r2SCAN with HSE06 band edges gives a S substitutional on F (S<sub>F</sub>) in tetragonal magnesium fluoride (remark: the host's gap may be too narrow; this method missed its lab check) a transition level above valence band (0/-1) of 5.71 eV and a transition level below conduction band (0/-1) of 3.76 eV. HSE06 + a hydrogenic model with r2SCAN's band mass predicts that a F substitutional on O (F<sub>O</sub>) in cubic strontium titanate (remark: the host's gap is unsure; this method missed its lab check) has a transition level above valence band (+1/0) of 3.33 eV and a transition level below conduction band (+1/0) of 0.00 eV.